Computed values

Within RPBE//rev-vdW-DF2, the elementary step CHCHCHCCH* + O* → CHCCHCHC* + OH* on Ru(101̄1) is found to have an E_TS − E_IS, with the reactants adsorbed separately as the initial state of 1.26 eV.